Calculated properties

ZnNiSb2S5 in Cm was studied in r2SCAN+rVV10, where its formation energy equals -0.4 eV per atom.
Within r2SCAN, Sc3O4 in Fd-3m is found to have a formation energy of -3.6 eV per atom.
Within r2SCAN, rhombohedral Cu1 O6 Sc3 in R-3, #148 is found to have a formation energy of -3.0 eV per atom.
Nb6Mn6BeSi3As2 in P-6 was studied in r2SCAN, where its formation energy equals -0.5 eV per atom.
Within r2SCAN+rVV10, monoclinic Ga1 Se2 Zn1 in Pm, #6 is found to have a formation energy of -0.6 eV per atom.
Within r2SCAN+rVV10, hexagonal Ag3 Ga1 I4 in P63/mmc, #194 is found to have a formation energy of -0.2 eV per atom.
Within r2SCAN+rVV10, tetragonal Be4 Hg1 Se5 in I-4, #82 is found to have a formation energy of -0.8 eV per atom.
Within r2SCAN+rVV10, triclinic Mg2 Mo1 Se6 Sn1 in P-1, #2 is found to have a formation energy of -0.9 eV per atom.
orthorhombic Ba2 Ga1 O3 in Cmc21, #36 was studied in r2SCAN, where its formation energy equals -2.5 eV per atom.
tetragonal Ga1 Sb1 Sn2 in P-421m, #113 was studied in r2SCAN+rVV10, where its formation energy equals -0.1 eV per atom.
triclinic P2Se5 (phosphorus pentaselenide) in P-1, #2 (nonmagnetic calculation) was studied in r2SCAN, where its formation energy equals 0.0 eV per atom.
monoclinic Ir1 O5 Sc2 in Cc, #9 was studied in HSE06, where its formation energy equals -2.5 eV per atom.
rhombohedral Bi2 Sb2 Se3 in R-3m, #166 was studied in r2SCAN+D4, where its formation energy equals -0.3 eV per atom.
Within r2SCAN, cubic Co3 Fe4 Ni1 in Im-3m, #229 is found to have a formation energy of -0.2 eV per atom.
orthorhombic Fe1 Ge1 Sc1 Se5 in Cmc21, #36 was studied in r2SCAN+rVV10, where its formation energy equals -0.8 eV per atom.
Within r2SCAN+rVV10, triclinic Cu1 O6 Sb1 Ti2 in P-1, #2 is found to have a formation energy of -2.4 eV per atom.
orthorhombic N1 Se4 Sr1 V3 in Pmmn, #59 was studied in r2SCAN, where its formation energy equals -1.3 eV per atom.
orthorhombic Fe1 Mg1 Ni1 Se4 Sn1 in Pmm2, #25 was studied in r2SCAN+rVV10, where its formation energy equals -0.6 eV per atom.
trigonal Al11 Ni12 Si1 in P3, #143 was studied in r2SCAN, where its formation energy equals -0.6 eV per atom.
cubic Co1 Mo8 W7 in Pm-3m, #221 was studied in r2SCAN, where its formation energy equals 0.1 eV per atom.
monoclinic Na2S4O6·2H2O in C2, #5 was studied in r2SCAN+rVV10, where its formation energy equals -1.3 eV per atom. Measurements on Na2S4O6(H2O)2 (phase not stated) find a formation enthalpy of -550 kcal/mol (298 K).
Within r2SCAN, orthorhombic Rh1 W1 in Pmma, #51 (nonmagnetic calculation) is found to have a formation energy of -0.1 eV per atom.
Within r2SCAN, monoclinic Ba1 O6 Sr5 in C2/m, #12 is found to have a formation energy of -2.9 eV per atom.
Mg5P2Te2 in P-3m1 was studied in r2SCAN+rVV10, where its formation energy equals -0.8 eV per atom.